Calculated properties

[LAK on r2SCAN geometries] rhombohedral (R3m) InGaZnO₄ in which 4% of the In is replaced by Si ([Si] = 4.9×10²⁰ cm⁻³), host crystal with unmixed Ga and Zn layers at its undoped r2SCAN lattice constants, regularly spaced neutral dopants, without spin-orbit effects (remark: not checked against measurements): Fermi level relative to the conduction band minimum = 0.759 eV
[TASK on r2SCAN geometries] Ia-3 phase of In₂O₃ in which niobium substitutes for 6.25% of the indium atoms (1.9×10²¹ dopants per cm³), periodic supercell, dopant charge state q = 0, site next to 6 O, undoped r2SCAN cell parameters, site point group 2, SOC not included (remark: not checked against measurements; another form is close in energy, and other methods may prefer it): Fermi energy referenced to the CBM (RBA, dopant-free host, same electron density) = 1.593 eV, electronic density of states at EF from the undoped band structure, rigidly filled with the same number of conduction electrons = 2.4e+21 per eV per cm³
[r²SCAN] phosphorus-doped 4H-SiC (P6_3mc) with [P_Si] = 7.6×10²⁰ cm⁻³ (1.56% of that sublattice), periodic neutral impurity centers of 3m symmetry, pseudo-cubic site with a first shell of 4 C, pristine r2SCAN lattice vectors, non-SOC calculation (remark: not checked against measurements; another form is close in energy, and other methods may prefer it): Fermi level relative to the conduction band minimum of the undoped host at the same electron concentration with a jellium background = 0.290 eV
[LAK on r2SCAN geometries] InGaZnO₄ in the R3m structure with 11.1% Si occupancy of the In positions (dopant density 1.4×10²¹ cm⁻³), host crystal with unmixed Ga and Zn layers at its undoped r2SCAN lattice constants, regularly spaced neutral dopants, without spin-orbit effects (remark: not checked against measurements): Fermi level relative to the conduction band minimum = 1.300 eV
[LAK on r2SCAN geometries] Te-doped 3C-SiC (F-43m, 7.6×10²⁰ cm⁻³, 1.56% of C sites substituted), neutral dopants in a periodic supercell, undoped r2SCAN lattice parameters, without SOC (remark: not checked against measurements): Fermi level relative to the conduction band minimum of the undoped host at the same electron concentration with a jellium background = 0.631 eV
[r²SCAN] diamond-structure Ge (Fd-3m) in which Sb replaces 1.56% of the atoms (N_Sb = 6.8×10²⁰ cm⁻³), neutral dopants on a regular lattice, r2SCAN cell of the dopant-free crystal, SOC off, L valley used for the CBM (remark: not checked against measurements; the sampled k-points may miss some valleys): Fermi level relative to the conduction band minimum = 0.407 eV
[r²SCAN] hexagonal ZnO (P63mc) in which Ge substitutes for 1.39% of the Zn (dopant concentration 5.9×10²⁰ cm⁻³), neutral dopants in a periodic supercell, undoped r2SCAN lattice parameters, without SOC (remark: not checked against measurements): Fermi level relative to the conduction band minimum = 1.228 eV
[r²SCAN] zinc-blende SiC (3C, F-43m) with 3.12% As substitution on the C sublattice (1.5×10²¹ dopants/cm³), neutral dopants in a periodic supercell, undoped r2SCAN lattice parameters, without SOC (remark: not checked against measurements): Fermi energy referenced to the CBM (RBA, dopant-free host, same electron density) = 0.643 eV, electronic density of states at EF from the undoped band structure, rigidly filled with the same number of conduction electrons = 4e+21 per eV per cm³
[LAK on r2SCAN geometries] Fd-3m germanium host with arsenic impurities at 3.12% occupancy of the Ge site (1.4×10²¹ cm⁻³), neutral dopants on a regular lattice, r2SCAN cell of the dopant-free crystal, SOC off, L valley used for the CBM (remark: not checked against measurements; the Fermi level is uncertain; the sampled k-points may miss some valleys): Fermi level relative to the conduction band minimum = 0.468 eV
[HSE06 on r2SCAN geometries] InGaZnO4 (R3m) with Sn on 25% of the Ga sites (3.1×10²¹ cm⁻³), crystal with Ga and Zn in separate layers, periodic array of neutral dopants, at the undoped r2SCAN lattice, no spin-orbit coupling (remark: not checked against measurements; the Fermi level is uncertain): Fermi level relative to the conduction band minimum = 1.962 eV
[r²SCAN] Si3Ge (P-4m2) with P on 4.17% of the Si sites (1.5×10²¹ cm⁻³), ordered alloy, periodic array of neutral dopants, site beside 4 Si, at the undoped r2SCAN lattice, site symmetry -42m, no spin-orbit coupling (remark: not checked against measurements; another form is close in energy, and other methods may prefer it): Fermi energy referenced to the CBM (RBA, dopant-free host, same electron density) = 0.539 eV, electronic density of states at EF from the undoped band structure, rigidly filled with the same number of conduction electrons = 7e+21 per eV per cm³
[TASK on r2SCAN geometries] hexagonal ZnO (P63mc) in which Ga substitutes for 1.39% of the Zn (dopant concentration 5.9×10²⁰ cm⁻³), neutral dopants in a periodic supercell, undoped r2SCAN lattice parameters, without SOC (remark: not checked against measurements): Fermi energy referenced to the CBM (RBA, dopant-free host, same electron density) = 0.789 eV, electronic density of states at EF from the undoped band structure, rigidly filled with the same number of conduction electrons = 1.4e+21 per eV per cm³
[r²SCAN] InGaZnO4 (R3m) with Si on 25% of the Zn sites (3.1×10²¹ cm⁻³), crystal with Ga and Zn in separate layers, periodic array of neutral dopants, at the undoped r2SCAN lattice, no spin-orbit coupling (remark: not checked against measurements): Fermi energy referenced to the CBM (RBA, dopant-free host, same electron density) = 2.683 eV, electronic density of states at EF from the undoped band structure, rigidly filled with the same number of conduction electrons = 5.6e+21 per eV per cm³
[r²SCAN] SnO₂ (P42/mnm) with a substitutional bromine concentration of 1.7×10²¹ cm⁻³ (3.12% of the oxygen positions), periodic array of neutral dopants, at the undoped r2SCAN lattice, site symmetry m, no spin-orbit coupling (remark: not checked against measurements; another form is close in energy, and other methods may prefer it): Fermi energy referenced to the CBM (RBA, dopant-free host, same electron density) = 1.580 eV, electronic density of states at EF from the undoped band structure, rigidly filled with the same number of conduction electrons = 2.3e+21 per eV per cm³
[TASK on r2SCAN geometries] InGaZnO₄ in the R3m structure with 25% Ce occupancy of the Ga positions (dopant density 3.1×10²¹ cm⁻³), host crystal with unmixed Ga and Zn layers at its undoped r2SCAN lattice constants, regularly spaced neutral dopants, without spin-orbit effects (remark: not checked against measurements; the band is ill-defined, so it's taken as rigid; dopant states pin the Fermi level, so the carrier count is an estimate): Fermi level relative to the conduction band minimum = 0.637 eV
[TASK on r2SCAN geometries] InGaZnO₄ in the R3m structure with 25% Sc occupancy of the Zn positions (dopant density 3.1×10²¹ cm⁻³), host crystal with unmixed Ga and Zn layers at its undoped r2SCAN lattice constants, regularly spaced neutral dopants, without spin-orbit effects (remark: not checked against measurements): Fermi level relative to the conduction band minimum = 1.862 eV